Computed values

[HSE06] Si-I, B_Si–C_i pair, charge 0, spin 1/2, about C2v symmetry, nucleus: Si with 4 Si at 2.34 to 2.36 Å, 4.55 Å from the atom with the most spin, mean of 4 alike (remark: the isotropic part lacks core polarization): isotropic ²⁹Si hyperfine coupling a = -3.53 MHz, axial ²⁹Si hyperfine coupling b (A∥ = a + 2b) = -1.10 MHz